First-principles data

PBEsol on HSE06 geometries run on monoclinic HfO2 (No. 14), W at the Hf position neighboring S at the O position, charge +1, spin 1/2, on the O site with 4 Hf at a mean 2.20 Å, about C1 symmetry, nucleus: Hf with 6 O at 2.00 to 2.36 Å and 1 S at 2.48 Å, 3.77 Å from the atom with the most spin finished: spin density integrated over the atom's Voronoi cell = 0.013 electrons